- Pd2CoNi in P3m1: MACE-MPA-0 (machine-learned potential) C44 50.69 GPa, ν (Hill average) 0.336, longitudinal acoustic velocity (polycrystalline average) 4.903 km s⁻¹, S-wave velocity of the polycrystalline material 2.436 km s⁻¹, θD from the mean sound velocity 342.6 K